Calculated properties

crystal  symmetry  system  method  remark  result
Cd$_3$HgS$_4$  P3m1  +1% uniaxial strain along [11-20]  MACE-MPA-0+D3(BJ) (machine-learned potential)  -  E$_{strained}$ − E$_{unstrained}$ 0.232 meV per atom; axial stress under uniaxial loading (tensile positive) 0.294 GPa
HfZr$_3$Se$_8$  P$\bar{3}$m1  +1.6% biaxial strain in the (0001) plane  PBE+D3(BJ)  -  E$_{strained}$ − E$_{unstrained}$ 5.077 meV per atom; average in-plane stress (tensile positive) 2.033 GPa
Sc$_2$GaIn$_3$N$_6$  Cm  -2% biaxial strain in the (100) plane  PBEsol  -  E$_{strained}$ − E$_{unstrained}$ 10.20 meV per atom; average in-plane stress (tensile positive) -7.251 GPa
phenacite-type Ge$_3$N$_4$  -  -3.6% biaxial strain in the (0001) plane  PET-OMAD-S (machine-learned potential)  -  E$_{strained}$ − E$_{unstrained}$ 40.83 meV per atom; average in-plane stress (tensile positive) -14.98 GPa
CdZnSn$_2$O$_6$  R3  +1.2% shear strain between [0001] and [11-20]  MACE-MPA-0 (machine-learned potential)  -  E$_{strained}$ − E$_{unstrained}$ 0.101 meV per atom; shear stress component 0.216 GPa
ZnPbO$_2$  P4mm  +1.6% uniaxial strain along [110], other dimensions held  rev-vdW-DF2  -  E$_{strained}$ − E$_{unstrained}$ 2.198 meV per atom; axial stress under uniaxial loading (tensile positive) 2.977 GPa
AlB$_3$N$_2$P$_2$  -  2D slab, +1.5% biaxial strain in its plane  GFN1-xTB (tight binding)  -  E$_{strained}$ − E$_{unstrained}$ 5.014 meV per atom; mean in-plane stress (σ$_{xx}$ + σ$_{yy}$)/2 (negative in compression) 2.582 N/m
Sc5InN6  Cmmm  -3% biaxial strain in the (001) plane  MACE-MPA-0 (machine-learned potential)  -  E$_{strained}$ − E$_{unstrained}$ 30.61 meV per atom; average in-plane stress (tensile positive) -15.18 GPa
K$_4$ZnP$_2$  R$\bar{3}$m  +4.5% shear strain between [0001] and [1-100]  SCAN  -  E$_{strained}$ − E$_{unstrained}$ 0.974 meV per atom; shear stress component 0.237 GPa
MgCd$_2$SSe$_2$  Imm2  -3.6% biaxial strain in the (001) plane  PET-OMAD-S (machine-learned potential)  -  E$_{strained}$ − E$_{unstrained}$ 9.461 meV per atom; average in-plane stress (tensile positive) -1.701 GPa
Si4C  Cm  +1% biaxial strain in the (0001) plane, other dimensions held  GFN1-xTB (tight binding)  -  E$_{strained}$ − E$_{unstrained}$ 2.535 meV per atom; average in-plane stress (tensile positive) 2.349 GPa
AlIn$_3$O$_6$  R3  -2% biaxial strain in the (10-10) plane  PET-OMAD-S (machine-learned potential)  -  E$_{strained}$ − E$_{unstrained}$ 8.015 meV per atom; average in-plane stress (tensile positive) -5.582 GPa
GeSiN2O  Cm  +2% uniaxial strain along [010]  PBE  -  E$_{strained}$ − E$_{unstrained}$ 3.332 meV per atom; axial stress under uniaxial loading (tensile positive) 4.265 GPa
LaYAl$_2$S$_6$  R32  +2.4% biaxial strain in the (0001) plane  CHGNet 0.3.0 (machine-learned potential)  -  E$_{strained}$ − E$_{unstrained}$ 8.436 meV per atom; average in-plane stress (tensile positive) 2.661 GPa
MgZnCu  Imma  +3.6% uniaxial strain along [100], other dimensions held  PBE+D3(BJ)  doubtful  E$_{strained}$ − E$_{unstrained}$ 10.41 meV per atom
Li$_2$N$_2$S$_3$O$_3$  C2  -1% uniaxial strain along [100]  PBE+D3  -  E$_{strained}$ − E$_{unstrained}$ 0.262 meV per atom; axial stress under uniaxial loading (tensile positive) -0.603 GPa
WMoO$_6$  P4mm  +1% biaxial strain in the (001) plane  MACE-MPA-0 (machine-learned potential)  -  E$_{strained}$ − E$_{unstrained}$ 3.327 meV per atom; average in-plane stress (tensile positive) 3.729 GPa
rock-salt AgCl  Fm$\bar{3}$m  +1.6% biaxial strain in the (111) plane  PBEsol  -  E$_{strained}$ − E$_{unstrained}$ 0.774 meV per atom; average in-plane stress (tensile positive) 0.408 GPa
MgCdZnO$_3$  P3m1  +1% biaxial strain in the (11-20) plane  SevenNet-0 (machine-learned potential)  -  E$_{strained}$ − E$_{unstrained}$ 1.655 meV per atom; average in-plane stress (tensile positive) 2.364 GPa
chalcopyrite AgInSe$_2$  I$\bar{4}$2d  +2% biaxial strain in the (001) plane  PET-OMat-S (machine-learned potential)  -  E$_{strained}$ − E$_{unstrained}$ 2.887 meV per atom; average in-plane stress (tensile positive) 0.767 GPa
FePI  Pmn2$_1$  +2% uniaxial strain along [010]  MACE-MPA-0 (machine-learned potential)  doubtful: it relaxed to a cell whose proportions differ from the given one's by over 8%  E$_{strained}$ − E$_{unstrained}$ 1.736 meV per atom; axial stress under uniaxial loading (tensile positive) 1.425 GPa
SnGe  F-43m  -1.5% biaxial strain in the (001) plane  GFN1-xTB (tight binding)  -  E$_{strained}$ − E$_{unstrained}$ 2.791 meV per atom; average in-plane stress (tensile positive) -1.075 GPa
Mg2Zn4SSe5  P3m1  +0.8% biaxial strain in the (0001) plane  PBE  -  E$_{strained}$ − E$_{unstrained}$ 0.982 meV per atom; average in-plane stress (tensile positive) 0.807 GPa
Sr$_2$CaF$_6$  Immm  +1.2% biaxial strain in the (001) plane  PET-MAD-S 1.6 (machine-learned potential)  -  E$_{strained}$ − E$_{unstrained}$ 1.650 meV per atom; average in-plane stress (tensile positive) 1.471 GPa
CdZn$_4$SSe$_4$  R3m  +1.5% uniaxial strain along [0001], other dimensions held  PET-OMAD-S (machine-learned potential)  -  E$_{strained}$ − E$_{unstrained}$ 1.823 meV per atom; axial stress under uniaxial loading (tensile positive) 1.694 GPa
La2ZnTi3O10  I-4m2  -0.8% biaxial strain in the (110) plane  PET-OMAD-S (machine-learned potential)  -  E$_{strained}$ − E$_{unstrained}$ 1.004 meV per atom; average in-plane stress (tensile positive) -1.688 GPa
In$_2$PAs  P$\bar{4}$m2  +3% uniaxial strain along [001]  GFN1-xTB (tight binding)  -  E$_{strained}$ − E$_{unstrained}$ 2.974 meV per atom; axial stress under uniaxial loading (tensile positive) 1.212 GPa
Bi$_2$Se  P$\bar{3}$m1  +3% biaxial strain in the (10-10) plane, other dimensions held  PET-MAD-S 1.6 (machine-learned potential)  -  E$_{strained}$ − E$_{unstrained}$ 13.09 meV per atom; average in-plane stress (tensile positive) 2.045 GPa
Ni$_6$GeSi  P4/mmm  -1% biaxial strain in the (001) plane  PBE  -  E$_{strained}$ − E$_{unstrained}$ 2.210 meV per atom; average in-plane stress (tensile positive) -3.069 GPa
CMoNTi3  No. 44  +3% uniaxial strain parallel to [010]  CHGNet 0.3.0 (machine-learned potential)  -  E$_{strained}$ − E$_{unstrained}$ 7.757 meV per atom; axial stress under uniaxial loading (tensile positive) 6.508 GPa
InGaN$_2$  P3m1  +2% biaxial strain in the (10-10) plane, other dimensions held  LDA  -  E$_{strained}$ − E$_{unstrained}$ 12.63 meV per atom; average in-plane stress (tensile positive) 7.468 GPa
CaGa$_4$O$_7$  C2/c  -3% uniaxial strain along [001], other dimensions held  PBE  -  E$_{strained}$ − E$_{unstrained}$ 7.687 meV per atom; axial stress under uniaxial loading (tensile positive) -5.551 GPa